Calculations on an isolated pair of neutral As and I atoms (lowest electronic state found, positive if the I end is positive) with scalar-relativistic r2SCAN yield a permanent dipole moment (PDM) at R = 0.3 Å of -2.56 D, a permanent dipole moment (PDM) at R = 0.35 Å of 0.00 D, a permanent dipole moment (PDM) at R = 0.4 Å of 0.50 D, a permanent dipole moment (PDM) at R = 0.45 Å of -2.26 D, a permanent dipole moment (PDM) at R = 0.5 Å of -3.12 D and a permanent dipole moment (PDM) at R = 0.6 Å of 0.19 D.